r²SCAN gives LaHf2Cu3In6 (C2/m, no. 12) an average nearest-neighbor distance at the 12-coordinate Cu site of 3.090 angstrom.
r²SCAN predicts that CoCuAl5 (Cm, no. 8) has an average nearest-neighbor distance at the 12-coordinate Cu site of 2.717 angstrom.
GGA-PBEsol gives Co3Ag2Cu (C2/m, no. 12) an average nearest-neighbor distance at the 12-coordinate Cu site of 2.708 angstrom.